formula & symmetry & case & functional & remark & result \\
\hline
vanadium molybdenum chromium oxide VMo2CrO6 & R3, No. 146 & at 8 GPa & GGA-PBEsol & without LO-TO splitting & highest zone-center phonon frequency 726 cm⁻¹ \\
AlAsGaSb & R3m, No. 160 & +1.5% shear strain between [11-20] and [0001] & PBEsol0 & - & computed band gap 1.11 eV \\
S2Te2TiW & P-6m2, No. 187 & +2% uniaxial strain along [11-20] & HSEsol & doubtful: the cells may be in different spin or electronic states, so their differences needn't come from the stated change & net magnetic moment 0.00 μB per atom \\
GeO5Sc2 & Cmc21, No. 36 & on the lattice of Sc2SiO5 & TM & - & computed band gap 3.79 eV \\
Sc2HfLi & P4/mmm & - & GGA-PBEsol & - & elastic Debye temperature 249.6 K \\
ScAu2Ga4 & R-3m & - & r²SCAN+SOC & - & density of states within about 0.2 eV of the Fermi level 0.270 states/eV per atom \\
Pt-Cu compound PtCu5 & P-62m, No. 189 & - & GGA-PBEsol & - & resistivity at 300 K 3.7 μΩ cm \\
shandite-type In2Ni3Se2 & - & -2.25% biaxial strain in the (11-20) plane & PET-OMAD-S (machine-learned potential) & - & volume 16.2 Å³ per atom \\
BaGe2SiZn & I4mm, No. 107 & - & PET-OMat-S (machine-learned potential) & - & lowest optical phonon at the zone centre (negative if imaginary) 90.05 cm⁻¹ \\
magnesium zinc yttrium oxide MgZnY4O8 & F-43m, No. 216 & - & r²SCAN & - & mean electron effective mass 0.44 electron masses \\
hafnium tantalum niobium carbide HfTaNbC3 & P3m1, No. 156 & - & r²SCAN & - & resistivity from phonons at 300 K (in the basal plane) 23.96 μΩ cm; resistivity from phonons at 300 K (along c) 26.25 μΩ cm; electron-phonon coupling constant λ 0.659; electrons' mean free path at 300 K 5.026 nm \\
Ga2GeSe2Sn & R3m, No. 160 & - & r²SCAN+rVV10 & - & computed band gap 0.00 eV \\
K5H4F & Immm & - & r²SCAN & - & density 1.680 g/cm³; mean distance to the nearest neighbour 2.751 Å; lattice constant a 3.937 Å; lattice constant b 5.562 Å; lattice constant c 19.73 Å; mean distance from the F site to its 6 nearest neighbours 2.727 Å \\
Mg2STe & P3m1, No. 156 & - & r²SCAN & - & density 3.103 g/cm³; mean distance to the nearest neighbour 2.560 Å; lattice constant a 4.291 Å; lattice constant c 13.98 Å; mean distance from the Mg site to its 4 nearest neighbours 2.633 Å \\
magnesium cadmium zinc selenide Mg3Cd2ZnSe6 & P3m1, No. 156 & on the lattice of Mg3Cd2ZnS6 & HISS & - & computed smallest direct gap 2.860 eV \\
C3SiTi4 & Pm-3m, No. 221 & - & r²SCAN & - & computed band gap 0.00 eV \\